Computed values

* Ta3NbN4 [No. 5]: BLYP (remark: doubtful: it includes the strain energy of another functional's geometry) alloy formation enthalpy from the I41md parent compounds NbN and TaN -3.047 meV/atom